clean (001)-oriented C54 TiSi$_{2}$ surface, Mo atom (in F4Mo; bonded to 4 F, and to 2 Si of the surface) of reacted MoF6 (split into F4Mo (on Si and Ti) and 2 × F (on Ti)), coverage 0.64 per nm² by RPBE ΔSCF on r2SCAN+rVV10 geometries (remark: not checked against measurements; the thin slab distorts; the surface is metastable, as it has a lower form; other products may be lower; less sure for a transition metal in a compound) -> work-function-corrected Mo 3d5/2 binding energy shift vs. Mo with 6 bonded F neighbours in MoF$_{6}$ vapour (Φ of the adsorbate-free surface added) -10.25 eV
the reaction CH3C(CH2)(O)C(CH2)CH2* → CH3C(CH2)(O)C(CH)CH2* + H* on Ru(10-11) by optB88-vdW//rev-vdW-DF2 (remark: not checked against measurements) -> ΔE$_{r}$ (each adsorbed species calculated separately) -0.20 eV
gas-phase dissociative electron attachment e⁻ + Hdmamp → CH2NMe2 + (CH3)2COH⁻, parent molecule: 1-dimethylamino-2-methyl-2-propanol by B2GP-PLYP-D3(BJ)//ωB97X-D3(BJ) (remark: not checked against measurements) -> thermodynamic energy threshold E$_{thr}$ at 0 K 3.23 eV
gas-phase DI channel e⁻ + WOF$_{2}$ → 2e⁻ + WOF⁺ + F by ωB97M-V//ωB97X-D3(BJ) (remark: not checked against measurements) -> thermodynamic energy threshold E$_{thr}$ at 0 K 14.99 eV
ZB Al$_{0.67}$Sc$_{0.33}$N containing silicon dopants on 12.5% of cation sites and compensating cation vacancies at a site fraction of 4.17%, stress-free, one quasi-random Al24Sc16Si6N48 cell by HSE06 on r2SCAN+rVV10 geometries (remark: not checked against measurements) -> valence-band maximum relative to that of the wurtzite phase, aligned at the anions -0.12 eV, E$_{CBM}$ − E$_{CBM}$(wurtzite), aligned at the anions -0.68 eV
clean GaAs(110) surface, C atom (in C2H5; bonded to 3 H and C) of reacted ZnEt2 (split into C2H5Zn (on As) and C2H5 (on Ga)), coverage 0.74 per nm² by r2SCAN ΔSCF on r2SCAN+rVV10 geometries (remark: its lab check passed, but had no case like this; other products may be lower) -> carbon 1s ionisation energy referred to the adsorbate-free surface's vacuum level after calibration against a single measured line 289.31 eV
gaseous BHBr2, name: dibromoborane by r2SCAN-D4//ωB97X-D3(BJ) (remark: this method's mean absolute error is over its lab check's limit) -> vertical IE 10.49 eV
one Ti atom on defect-free freestanding single-layer 1H-MoS$_{2}$ by r2SCAN+rVV10 (remark: this method missed its lab check; a lower state that displaces an atom of the sheet isn't counted) -> adsorption energy at the most stable site, relative to the isolated atom (positive = bound) 2.44 eV, most favorable site energy measured from bulk titanium 2.43 eV
second transition state in the aqueous cleavage of the In-P bond of InCl2(H2O)-PH2 (a cluster model of InP) by acid hydrolysis with H3O⁺, 3 further explicit waters, etchant at 1 mol/L, hydrolysis; at this point: In-P breaks by B3LYP-D4/C-PCM -> distance between the central In and the leaving P 3.817 angstrom, absolute value of the imaginary frequency 46 cm^-1
gas-phase reaction CH3CHNCH3 → CH3CHNCH2 + H by a collision-limit estimate on CCSD(T)//PBE0-D3(BJ) with Lindemann falloff (remark: not checked against measurements) -> log10 of an upper bound on the rate constant in s⁻¹ at 300 °C, in 100 Pa of N$_{2}$ -17.1
missing oxygen atom in an amorphous InGaZnO$_{4}$ network quenched at 3 K/ps, 168-atom sample no. 7 by HSE06 + transition-state theory with r2SCAN prefactors (remark: a learned potential made the glass; not checked against measurements) -> lg(D / cm² s⁻¹) at 100 °C, Fermi level at E$_{C}$, with trapping at charge 0 -23.4, lg(D / cm² s⁻¹) at 200 °C, Fermi level at E$_{C}$, with trapping at charge 0 -18.6, lg(D / cm² s⁻¹) at 300 °C, Fermi level at E$_{C}$, with trapping at charge 0 -15.5, lg(D / cm² s⁻¹) at 400 °C, Fermi level at E$_{C}$, with trapping at charge 0 -13.3
a free-standing (110) film of 3 cation layers cut from α-PbO2-type (Pbcn) GeO2, indexed on a 4.3 × 5.3 × 4.8 Å cell, bare by r2SCAN+rVV10 (remark: not checked against measurements) -> mean d(M–O_2c) at the surface 1.81 angstrom, ⟨q$_{Bader}$⟩ of surface O_2c -1.20 e, mean d(M–O_3c) at the surface 1.89 angstrom, ⟨q$_{Bader}$⟩ of surface O_3c -1.27 e
H adatom on a freestanding h-BN monolayer by DFT-HSE06 (remark: the conduction band edge is a weakly bound state; such values missed their lab check) -> donor ionization energy (+1/0) 3.14 eV, (0/-1) acceptor level below the conduction band 2.69 eV
fluorinated monoclinic HfO$_{2}$($\bar{1}$11) surface at a F coverage of 18.3 nm⁻², reaction HfCl* + F* + SiCl4(g) → HfCl2* + SiFCl3(g) at a top Hf atom (originally bonded to already come out onto the surface, 6.3 Å from its site, and has 6 F), in a rebuilt form of the surface, 1.31 nm² cell by ωB97M-V//r2SCAN+rVV10 (remark: not checked against measurements; the surface has many rebuilt forms, and lower ones may exist; the surface is metastable, as it has a lower form) -> reaction energy of the ligand's uptake -0.29 eV
ordered Ge$_{0.25}$Si$_{0.75}$ (P$\bar{4}$m2), K$_{Si}$, an ordered alloy, on the 2g site with 2 Si + 2 Ge neighbours at a mean 2.38 Å, with the pure elements as reservoirs by r2SCAN with HSE06 band edges (remark: not converged with the cell's size; not checked against measurements) -> formation energy for E$_{F}$ in the middle of the band gap 4.15 eV, ground-state defect charge for E$_{F}$ − E$_{V}$ = E$_{g}$/2 0.00 e
clean monoclinic ZrO$_{2}$($\bar{1}$11), reaction Hf(NEtMe)4 → Hf(NEtMe)3* + NEtMe* (dissociative adsorption), 1.33 nm² cell by r2SCAN+rVV10 (remark: a more strongly bound state lies off this path) -> ΔE$_{ZPE}$ of adsorption, prior to reaction -0.01 eV